DFT results

| formula | symmetry | theory | compression modulus [GPa] |
|---|---|---|---|
| KMgSbBr<sub>6</sub> | P312, No. 149 | DFT (PBEsol) | 13 |